Simulation summary

r2SCAN and r2SCAN+rVV10 predicts that cubic BaSrAgBi (space group F-43m) has a static k value of 43.
r²SCAN gives trigonal Sr3Al2WO9 (space group P-3m1) (temp. 600 K) a wavenumber below which modes carry 50% of the heat in a polycrystal with 100 nm grains of 112 cm-1 and a wavenumber below which modes carry 90% of the heat in a polycrystal with 100 nm grains of 389 cm-1.